Simulation summary

| Compound | Space group | Theory | E_form [eV/atom] |
|---|---|---|---|
| HfGeO₄ | Cmmm | MS-B86bl | -2.40 |